## PdNiSi2(0 1 0) slab [Pmmn], 9.9 Å thin film
PBEsol results
D(E) averaged from about 0.2 eV below to about 0.2 eV above EF: 0.367 states/eV per atom

## SnGe [P63mc]
LDA results
remark: doubtful
D(E) averaged from about 0.2 eV below to about 0.2 eV above EF: 0.048 states/eV per atom

## ordered PtSn0.5Si0.5 [Pmn2_1]
PBEsol results
D(E) averaged from about 0.2 eV below to about 0.2 eV above EF: 0.283 states/eV per atom

## TaMo3N4, film with its surfaces parallel to the (10-10) planes, ~7 Å thick, outermost N replaced by P
PBEsol results
D(E) averaged from about 0.2 eV below to about 0.2 eV above EF: 0.664 states/eV per atom